crystal; system; theory; remark; result
hydroxylated wurtzite ZnO(0001), with 5.6 bridging OH per nm²; "I atom (in I3Sn; bonded to Sn) of the adsorbed product of the step O-H* + SnI4 → O-SnI3* + HI, coverage 0.92 per nm²"; HSE06 ΔSCF on r2SCAN+rVV10 geometries; "its lab check passed, but had no case like this; the slab has an unscreened polarization field; the slab's own field lowers the top's lines by roughly 0.2 eV against the substrate's; the product may have lower forms; less sure, as electrons probably drifted into a level that the hole pulls down"; I 3d5/2 binding energy (referenced to the vacuum level of the adsorbate-free surface, calibrated to one measured line) 623.55 eV
clean Cu(111) surface; "I atom (bonded to 3 Cu of the surface; one of 3 alike) of reacted InI3 (split into In (on Cu) and 3 × I (on Cu)), surface concentration Γ = 1.14 nm⁻²"; r2SCAN ΔSCF on r2SCAN+rVV10 geometries; "its lab check passed, but had no case like this; other products may be lower"; binding energy of the I 3d5/2 photoemission line (zero at the Fermi level, calibrated using one measured line) 619.41 eV
Si(100)-(2×1) with one NH₂ and one H coadsorbed on each dimer in a non-alternating arrangement along the row; "I atom (no bond to the surface; accepting 2 H bonds from N) of reacted SiH2I2 (split into H2ISi (on N) and I (with no bond to the surface)), surface concentration Γ = 0.85 nm⁻²"; HSE06 ΔSCF on r2SCAN+rVV10 geometries; "its lab check passed, but had no case like this; other products may be lower"; I 3d5/2 binding energy (referenced to the vacuum level of the adsorbate-free surface, calibrated to one measured line) 622.36 eV
amorphous Al₂O₃ bearing 7.2 fluorine atoms per square nanometer; I atom (bonded to Si, and to Al of the surface) of intact adsorbed SiH2I2, surface concentration Γ = 0.90 nm⁻²; PBEsol ΔSCF on r2SCAN+rVV10 geometries; "its lab check passed, but had no case like this; one small patch, and a learned potential made the glass; the surface is metastable, as it has a lower form"; I 3d5/2 binding energy (referenced to the vacuum level of the adsorbate-free surface, calibrated to one measured line) 627.06 eV
hydroxylated monoclinic HfO₂(-111) surface (2.3 terminal OH/nm², 2.3 bridging OH/nm²); I atom (bonded to H, and to Hf of the surface) of intact adsorbed HI, surface concentration Γ = 0.76 nm⁻²; PBEsol ΔSCF on r2SCAN+rVV10 geometries; "its lab check passed, but had no case like this; at best metastable, as a reacted form is lower"; I 3d5/2 binding energy (referenced to the vacuum level of the adsorbate-free surface, calibrated to one measured line) 626.23 eV
bare NiSi(010), in the setting Pnma, whose b is the shortest axis; I atom (bonded to Si, and to Ni of the surface) of intact adsorbed SiI4, coverage 0.89 per nm²; RPBE ΔSCF on r2SCAN+rVV10 geometries; "its lab check passed, but had no case like this; the thin slab distorts; the surface is metastable, as it has a lower form; partly dissociated, with a bond stretched by over 18%; at best metastable, as a reacted form is lower"; binding energy of the I 3d5/2 photoemission line (zero at the Fermi level, calibrated using one measured line) 619.64 eV